Calculated properties

Crystal & System & Theory & Length of the forming H–H bond [Å] & Forming-bond H-H bond order (Mayer) \\
\hline
TS of the protolysis GeHI3(g) + HI(g) → GeI4(g) + H2(g) & singlet path & ωB97X-D3(BJ) & 0.91 & 0.46 \\